Computed values

Formula, Case, Functional, Remark, Overall DW propagation barrier across the defect site (easier direction) [eV], Overall migration barrier of the domain wall past the defect in the harder direction [eV]
Si_Hf–V_O complex at the 180° (010) domain wall in orthorhombic Pca2_1 HfO2, "with the tetragonal pattern kept and the polar layers in register, charge 0, defect at (0, 0, 0) and (0.25, -0.25, 0.25) of the non-polar parent's cell, 3-fold O site, one defect per 53 Å² of wall, wall moving with oxygen staying in its cation tetrahedron", r²SCAN on r²SCAN+rVV10 geometries, not checked against measurements; the defect partly reverses its neighbours; the wall slides freely from some places; only estimated from the clean wall's barrier, 1.208, 1.468